{"compound": "W3TaLiS8", "space_group": "P63/mmc", "method": "r²SCAN", "net magnetization [μ_B/atom]": 0.0}
{"compound": "In14HgGe6S28", "space_group": "P1", "method": "r²SCANh", "net magnetization [μ_B/atom]": 0.0}
{"compound": "Zn2Ag2Zr3", "space_group": "I4/mmm", "method": "r²SCAN", "remark": "the magnetic order is undecided", "net magnetization [μ_B/atom]": 0.1}
{"compound": "SrNi4B", "space_group": "Imma", "method": "r²SCAN", "remark": "the magnetic order is undecided", "net magnetization [μ_B/atom]": 0.1}
{"compound": "BP", "space_group": "R3m", "method": "HSE06+D3", "net magnetization [μ_B/atom]": 0.0}
{"compound": "Y4As3Te", "space_group": "Pm-3m", "method": "r²SCAN", "net magnetization [μ_B/atom]": 0.0}
{"compound": "Sc6Na2S9", "space_group": "P-31m", "method": "r²SCAN", "net magnetization [μ_B/atom]": 0.0}
{"compound": "BiSbO2S", "space_group": "P-1", "method": "r²SCAN+D4", "net magnetization [μ_B/atom]": 0.0}
{"compound": "NdOI", "space_group": "P4/nmm", "method": "r²SCAN+rVV10", "remark": "4f moments left out", "net magnetization [μ_B/atom]": 0.0}
{"compound": "InCs3O3", "space_group": "P-1", "method": "HSE", "net magnetization [μ_B/atom]": 0.0}
{"compound": "SbTe", "space_group": "Pm", "method": "r²SCAN+rVV10", "net magnetization [μ_B/atom]": 0.0}
{"compound": "scandium arsenide", "space_group": "P63/mmc", "method": "GGA-PBEsol", "net magnetization [μ_B/atom]": 0.0}